Calculated properties

compound & symmetry & system & theory & remark & result \\
\hline
wurtzite AlN & P6$_3$mc, #186 & As-for-Al substitution, neutral & HSE06 (partly with r2SCAN force constants) + T-matrix & not checked against measurements & lowest resonant phonon-scattering frequency, sharp or broad, from the scattering phase shifts 3.5 THz \\
first saddle point on the reaction path for Ga–P bond rupture by H$_3$PO$_4$ in water-solvated Ga(OH)$_2$(H$_2$O)-PH$_2$ (cluster model for GaP) & - & 6 further explicit waters, etchant at 1 mol/L, a path on which the metal first binds the new group; at this point: Ga-O forms & B3LYP-D4/C-PCM & - & length of the Ga–P bond to the leaving group 2.321 Å; magnitude of the imaginary frequency ν‡ 44 cm-1; interatomic distance r(Ga-O) for the developing bond 2.673 Å; ∠(forming bond, bond to LG) 80 ° \\
bare (110)-oriented tantalum surface & - & P atom (bonded to 4 Ta of the surface) of reacted PH3 (split into P (on Ta) and 3 × H (on Ta)), coverage 0.81 per nm² & r2SCAN ΔSCF on r2SCAN+rVV10 geometries & not checked against measurements; other products may be lower & XPS chemical shift of P 2p3/2 vs. P bonded to 3 H in PH$_3$(g) (adsorbate-free surface work function added) -4.60 eV; initial-state P 2p3/2 binding energy shift (vs. P bound to 3 H in gaseous PH$_3$, work function of the adsorbate-free surface added) -0.11 eV; final-state (FS) term of the P 2p3/2 CLS (ref. P bound to 3 H in PH$_3$ gas, adsorbate-free surface WF added) -4.49 eV \\
zinc blende GaP & - & H–vacancy defect pair (H$_\text{i}$–V$_\text{P}$), charge +1, spin 1/2, about Cs symmetry, nucleus: Ga with 3 P at 2.34 to 2.37 Å, with the most spin & DD-PBE0 on HSE06 geometries & this charge is never the stable one & ∫(ρ↑ − ρ↓) dV over the atom's Voronoi cell 0.297 electrons \\
elementary step CH$_3$CH$_2$I(ad) → CH$_3$CHI(ad) + H(ad) on acac-modified Mo(110) (ligand density 2.3 nm⁻²) & - & 1.75 nm² cell, acac: acetylacetonate & harmonic transition-state theory on rev-vdW-DF2 & this method missed its lab check on clean surfaces' barriers; an adsorbed state may be short-lived; the layer has a lower arrangement that the search missed & common logarithm of the rate constant of the back reaction in s⁻¹ per site, at 300 °C and unit coverages 5.4 \\
clean InAs(110) & - & reaction Be (adatom) + In (top layer) → Be (top layer) + In (adatom) (incorporation of an adatom), 1.57 nm² cell & rev-vdW-DF2//r2SCAN+rVV10 & not checked against measurements & incorporation energy (negative if favorable) -1.92 eV \\
O vacancy with added 2 H near the interface of Al-doped HfO2/SiO2 on Si(001) & - & 0.5 Å into the amorphous SiO2 from interface 2, the first interface of SiO2 with HfO2 & r2SCAN & one site in one model; this method missed its lab check & Si–H separation at charge state 0 1.462 Å; harmonic Si–H stretching wavenumber in charge state 0 2317 cm-1; anharmonic Si-H stretch wavenumber, charge state 0 2249 cm-1; harmonic Si–D stretching frequency, charge state 0 1667 cm-1; anharmonically corrected Si-D stretch wavenumber for charge state 0 1631 cm-1 \\
gaseous SiHMe(OEt) & - & name: ethoxohydrido(methyl)silicon & binary-encounter-Bethe (BEB) theory on G0W0 levels//ωB97X-D3(BJ) & not checked against measurements & total electron-impact ionization cross section Q$_{ion}$(50 eV) 13.8 Å²; total electron-impact ionization cross section Q$_{ion}$(70 eV) 14.6 Å²; total electron-impact ionization cross section Q$_{ion}$(100 eV) 14.1 Å²; total electron-impact ionization cross section Q$_{ion}$(200 eV) 11.1 Å²; total electron-impact ionization cross section Q$_{ion}$(500 eV) 6.47 Å²; total electron-impact ionization cross section Q$_{ion}$(1000 eV) 3.91 Å² \\
zinc-blende CdTe & F-43m & vacancy of Cd, net spin 0 μB at charge 0 and 1 μB at charge -1 & HISS & one charge is never the lowest (negative U); one vibration describes it poorly; from an extrapolated curve; such values missed their lab check & dimensionless Huang–Rhys coupling constant S for the defect relaxing in charge state 0 from its charge -1 geometry 74 \\
O interstitial near the interfaces of a Hf$_{0.5}$Zr$_{0.5}$O$_2$/SiO$_2$/Si(001) gate stack & - & 0.9 Å into the amorphous SiO2 from interface 1, the upper (001) face of Si against SiO2, bonded to 2 Si at charge +1, bonded to 2 Si at charge -2, Fermi level at the VBM of Si, against O2 molecules & HISS & one site in one model; its rebonding leaves an atom further out short of a bond; the defect moves or rebonds away from this site; not converged with the cell's size; not checked against measurements & formation energy of the defect with charge q = +1 -1.42 eV; formation energy of the defect with charge q = 0 -1.16 eV; formation energy of the defect with charge q = -1 -0.27 eV \\
amorphous InZnO_x (In/Zn = 1/3) & - & Zn atom (bonded to 4 O; 2.84 Å from the defect) at interstitial H (charge -1; as a hydroxyl; nearest metals In at 2.5 Å, Zn at 2.5 Å, Zn at 2.6 Å, Zn at 2.6 Å and Zn at 2.7 Å) & r2SCAN & not checked against measurements; a learned potential made the glass; it may ionize in a larger cell; metals trap two of the electrons, and in HSE06 such forms are almost never as stable as charge +1; includes a lasting rearrangement of the glass; without the cell's charged background, about 0.2 eV higher per unit of positive charge; with the core hole its sign may differ & Zn 1s binding energy shift in the initial-state approximation, relative to the Zn mean in the pristine film -0.32 eV; defect-induced initial-state shift in the Zn 1s binding energy of the same atom 0.00 eV \\
aqueous ligand substitution [Hf(OH)$_4$(H$_2$O)$_2$] + C$_7$H$_6$O$_2$ → [Hf(C$_7$H$_5$O$_2$)(OH)$_3$(H$_2$O)$_2$] + H$_2$O & - & ligand, in any protonation state: benzoate & ωB97M-V/SMD//B3LYP-D4 with no outer waters & not checked against measurements, and ωB97M-V/SMD's mean absolute error on binding constants is 9.3 log units & base-10 logarithm of the equilibrium constant at 25 °C 4.5; standard Gibbs free energy of reaction at 25 °C -25.9 kJ mol⁻¹ \\
amorphous InGaO_x (In/Ga = 2/1) & - & O atom (bonded to 1 In and 2 Ga; 2.80 Å from the defect) at an O vacancy (charge +2; the missing O was bonded to 3 In and 1 Ga; nearest metals In at 2.3 Å, Ga at 2.4 Å, In at 2.5 Å, In at 3.2 Å and Ga at 3.5 Å) & r2SCAN & not checked against measurements; a learned potential made the glass; without the cell's charged background, about 0.2 eV higher per unit of positive charge; with the core hole its sign may differ & O 1s binding energy shift in the initial-state approximation, relative to the O mean in the pristine film -0.03 eV; defect-induced initial-state shift in the O 1s binding energy of the same atom 0.24 eV \\
monoclinic ZrO$_2$ & - & native O interstitial, net spin 1 μB at charge -1 and 0 μB at charge -2 & HISS + one-dimensional multiphonon theory with HSE06 coupling & one charge is never the lowest (negative U); such values missed their lab check badly, and real capture can be far faster & σ$_n$ (direct multiphonon, 300 K, q = -1) 6e-20 cm² \\
gaseous ZnEt(NHtBu) & - & name: (tert-butylamido)(ethyl)zinc & binary-encounter-Bethe (BEB) theory on Hartree-Fock orbitals with an ωB97M-V threshold & this method missed its lab check & peak value of the total electron ionisation cross-section Q$_{ion}$ 21.4 Å² \\
zinc-blende InP & F-43m & Si on In's site next to a vacancy of P, charge +1, spin 1/2, about Cs symmetry, nucleus: P with 4 In at 2.55 to 2.57 Å, 6.28 Å from the atom with the most spin, mean of 2 alike & PBEsol on HSE06 geometries & the isotropic part lacks core polarization; in a test radical the isotropic part was over 25% off the all-electron value & isotropic component of the phosphorus-31 hyperfine tensor 40.3 MHz; anisotropic part of the ³¹P hyperfine tensor, (A∥ − a$_{iso}$)/2 6.31 MHz \\
magnesium- and tin-codoped wurtzite GaN, with 16.7% and 16.7% of cation sites occupied, respectively & - & stress-free, one quasi-random Ga32Mg8Sn8N48 cell, single domain & PBEsol & not checked against measurements & C$_{11}$ 285 GPa; C$_{12}$ 115 GPa; C$_{13}$ 89 GPa; C$_{33}$ 297 GPa; C$_{44}$ 75 GPa \\
HfO2 & Pca21 & N on O's site next to Sc on Hf's site, charge +3, at a 3-fold site of O, C1 symmetry, local vibrational mode: the highest of 2 & r2SCAN & its lab check passed, but had no case like this & ν$_{harm}$ 1117 cm-1; harmonic frequency ω with nitrogen-15 substituted for the defect's nitrogen-14 atom 1094 cm-1 \\
beta-Si3N4 & P63/m & Hf on Si's site next to a vacancy of N, charge 0, spin 1/2, on the N site with 3 Si at a mean 1.73 Å, about Cs symmetry, nucleus: Si with 3 N at 1.75 Å, 2.76 Å from the atom with the most spin & PBEsol on HSE06 geometries & the isotropic part lacks core polarization & ²⁹Si Fermi contact term -328 MHz; ²⁹Si anisotropic hyperfine parameter b (with A∥ = a + 2b) -20.2 MHz \\
wurtzite ZnO & P63mc & C on O's site, charge +3, 1 unpaired electron, C relaxed off the site, like an interstitial beside a vacancy & HSE06 & - & minimum carbon–oxygen separation within the combined coordination environment of C and its starting site 1.21 Å; minimum carbon–zinc separation within the combined coordination environment of C and its starting site 2.03 Å; C–Zn distance for the 2nd nearest Zn atom among the neighbors of C and of its initial site 2.26 Å; interatomic distance from C to its 3rd nearest Zn among the neighbours of C and of its original site 2.89 Å; interatomic distance between C and the 4th nearest of the zinc atoms neighboring it or its starting position 3.74 Å \\
reaction Al(dmap)I* → Al(dmap)* + I* on Al-terminated Ni2Al3(10-11) & - & dmap: 1-dimethylamino-2-propoxide & r2SCAN+rVV10//rev-vdW-DF2 & this method puts whole depositions too far uphill & ΔE$_r$ (each adsorbed species calculated separately) -0.08 eV \\
the aqueous oxidation of the Si-Si bond of SiH3-SiH3 (a cluster model of silicon) by H2O2 & - & no further explicit waters, etchant at 1 mol/L, one-step oxidation & PBE0-D3(BJ)/SMD//B3LYP-D4 & this method missed its lab check & ΔG of the reactant complex vs. separated reactants (25 °C) 21.9 kJ mol⁻¹; Gibbs energy of the transition state relative to the separated reactants (2 Si-O bonds form, Si-Si breaks and O-O breaks, 25 °C) 162.7 kJ mol⁻¹; Gibbs free energy of the product complex relative to the separated reactants at 25 °C -464.5 kJ mol⁻¹ \\
a-InGaZnO$_4$ terminated by OH at an areal density of 6.9 nm⁻² & - & band of the bend of OH bonded to two Zn (the lower in wavenumber of 2 such; one mode per cell) at the reacting site after the step O-H* + HfCl4 → O-HfCl3* + HCl, 1.2 nm² cell & rev-vdW-DF2 & such values missed their lab check in r2SCAN+rVV10; one small patch, and a learned potential made the glass; the product may have lower forms & ν̃_harm 568 cm-1 \\
a-InGaZnO (In:Ga:Zn = 2:3:1) & - & O atom (bonded to 2 In, 1 Ga and 1 Zn; 2.88 Å from the defect) at interstitial H (charge -1; as a hydroxyl; nearest metals Zn at 2.2 Å, In at 2.4 Å, In at 2.6 Å, In at 2.8 Å and Ga at 3.3 Å) & r2SCAN & such values missed their lab check; a learned potential made the glass; metals trap two of the electrons, and in HSE06 such forms are almost never as stable as charge +1; the sign means little, as η is near 1 & ¹⁷O quadrupole coupling constant (C_Q) -2.44 MHz; electric field gradient asymmetry parameter 0.96 \\
ZrSiO4 & I41/amd & F on O's site next to N on O's site, charge +1, spin 1/2, about Cs symmetry, nucleus: Zr with 6 O at 2.07 to 2.25 Å, 1 N at 2.22 Å and 1 F at 2.61 Å, 2.22 Å from the atom with the most spin & PBEsol on HSE06 geometries & - & ⁹¹Zr quadrupole coupling constant C$_Q$ -48.0 MHz; ∫(ρ↑ − ρ↓) dV over the atom's Voronoi cell -0.005 electrons \\
silicon (space group Fd-3m) with a substitutional beryllium concentration of 1.5×10²¹ atoms/cm³ (3.12 at.%) & - & periodic array of neutral dopants, at the undoped r2SCAN lattice, site symmetry -43m & r2SCAN & not checked against measurements & mean nearest-neighbour distance of beryllium 2.249 Å; off-site displacement of the beryllium atom 0.00 Å; average nearest-neighbor distance of the replaced atom in the undoped crystal 2.357 Å \\
ordered Hf$_{0.5}$Zr$_{0.5}$O$_2$ & Pc, #7 & Ti–Sc defect pair (Ti$_\text{Hf}$–Sc$_\text{Hf}$), polar orthorhombic phase, Hf and Zr in alternate (001) planes, charge 0, spin 1/2, about C1 symmetry, nucleus: Zr with 7 O at 2.03 to 2.26 Å, 3.16 Å from the atom with the most spin & HSE06 & a lower, rearranged state exists & ∫(ρ↑ − ρ↓) dV over the atom's Voronoi cell -0.004 electrons; integrated d spin density inside the atomic PAW sphere -0.003 electrons \\
bare (111)-oriented rhodium surface & - & C atom (bonded to 3 H and N; one of 6 alike) of intact adsorbed ZrCp(NMe2)3, coverage 1.01 per nm² & RPBE ΔSCF on r2SCAN+rVV10 geometries & not checked against measurements & C 1s XPS chemical shift vs. C bonded to 3 H and N in gas-phase CpZr[N(CH3)2]3 (adsorbate-free surface work function added) -0.40 eV \\
SiH$_3$CH$_3$ adsorbed on a Co/Si-terminated CoSi(100) slab already carrying 1.3 iPr-amd per nm² & - & 1.56 nm² cell, iPr-amd: N,N'-diisopropylacetamidinate & rev-vdW-DF2 & it may split as it lands & net QTAIM charge on the adsorbate -0.19 e; ΔΦ$_{ads}$ -0.07 eV; highest harmonic vibrational frequency of the adsorbate 3016 cm-1 \\
MgZnO$_2$ in space group Pmc2₁ doped to 1.3×10²¹ cm⁻³ with H on the O sublattice (3.12% of sites) & - & ordered alloy, periodic array of neutral dopants, site beside 2 Mg and 2 Zn, at the undoped r2SCAN lattice, site symmetry m, no spin-orbit coupling & HSE06 on r2SCAN geometries & this method missed its lab check; another form is close in energy, and other methods may prefer it & conductivity effective mass along a for the undoped host with rigid bands filled to the same electron concentration 0.480 m_0; b-axis optical mass m*$_{opt}$ (undoped host, rigid bands, same electron concentration) 0.496 m_0; m$_{opt}$,∥c (undoped host, RBA, matched electron concentration) 0.488 m_0 \\
clean Si(111)-2×2, adatom reconstruction & - & reaction SiCl4(g) → SiCl3* + Cl* (dissociative adsorption; SiCl3 goes to the Si rest atom and Cl to the Si adatom) at an adatom and the nearest rest atom (bare Si and bare Si), 1.54 nm² cell & transition-state theory on HSE06-D3(BJ)//r2SCAN+rVV10 & r2SCAN+rVV10 missed its lab check on barriers; the saddle may be that of another motion & log10 of the gas-surface reaction rate per available site (s⁻¹) at a reactant partial pressure of 1 Torr and 400 °C 3.6; log10 of the gas-surface reaction rate per available site (s⁻¹) at a reactant partial pressure of 1 Torr and 600 °C 3.2; log10 of the gas-surface reaction rate per available site (s⁻¹) at a reactant partial pressure of 1 Torr and 800 °C 2.9; log10 of the gas-surface reaction rate per available site (s⁻¹) at a reactant partial pressure of 1 Torr and 1000 °C 2.8; lg(k/s⁻¹) for passage over the barrier from the adsorbed state at 400 °C 9.6; lg(k/s⁻¹) for passage over the barrier from the adsorbed state at 600 °C 10.1 \\
CoSi$_2$ & Fm$\bar{3}$m, #225 & randomly distributed substitutional Al on Si sites, 2.9 per 100 lattice sites, or 4% of the Si sites, atoms at rest, averaged over directions & PBEsol + Kubo-Greenwood & the extrapolation to zero broadening is over 20% unsure & ρ$_0$ 3.8 μΩ-cm; concentration-normalised residual resistivity of the defects 1.3 μΩ cm per % of sites \\